Calculated properties

CoAl (cobalt aluminide) (space group No. 221), site-exchange disorder, LRO parameter η = 0.00 (η = 1 perfectly ordered, η = 0 random), spins initialized parallel | GGA-PBEsol (remark: the lattice partly rebuilt itself on relaxing; a cell changed shape, which a film might not allow) | d_min(Al–Al) 2.45 angstrom | closest Al···Co contact 2.24 angstrom | d_min(Co–Co) 2.24 angstrom
Ni3Al (trinickel aluminide) (space group No. 221), site-exchange disorder, LRO parameter η = 0.49 (η = 1 perfectly ordered, η = 0 random), spins initialized parallel | GGA-PBEsol | d_min(Al–Al) 2.52 angstrom | closest Al···Ni contact 2.32 angstrom | d_min(Ni–Ni) 2.39 angstrom